Calculated properties

ωB97M-V//ωB97X-D3(BJ) run on dissociative attachment of an electron to an isolated ZrCl3(NSi2H6) molecule to give atomic chlorine and the rearranged anion ZrCl2(NSi2H6)⁻ (remark: not checked against measurements) finished: thermochemical threshold energy at 0 K = 3.62 eV
ωB97M-V//ωB97X-D3(BJ) run on the gas-phase dissociative ionization e⁻ + AsCl2(OEt) → AsCl(OEt)⁺ + Cl + 2 e⁻ (remark: not checked against measurements) finished: thermochemical threshold energy at 0 K = 11.00 eV
B2GP-PLYP-D3(BJ)//ωB97X-D3(BJ) run on the gas-phase dissociative electron attachment e⁻ + pyrazole → C3H3N2⁻ (SMILES C1=C[N]N=C1) + H (remark: not checked against measurements) finished: thermochemical threshold energy at 0 K = 1.68 eV
B2GP-PLYP-D3(BJ)//ωB97X-D3(BJ) run on gas-phase dissociative ionization e⁻ + BH3(NMe3) → BH2(NMe3)⁺ + H + 2 e⁻ (remark: not checked against measurements) finished: thermochemical threshold energy at 0 K = 9.31 eV